DFT results

formula	space group	system	functional	¹⁷O Fermi contact term [MHz]	anisotropic part b of the ¹⁷O hyperfine interaction (A∥ = a_iso + 2b) [MHz]	local spin population from Voronoi analysis [electrons]	spin-up minus spin-down p occupation in the atom's PAW sphere [electrons]
monoclinic HfO2	P21/c	Nb on Hf's site next to interstitial F, charge -1, spin 1/2, about C1 symmetry, nucleus: O with 2 Hf at 2.04 to 2.05 Å and 1 Nb at 2.09 Å, 2.09 Å from the atom with the most spin	HSE06	1.21	-3.87	0.031	0.007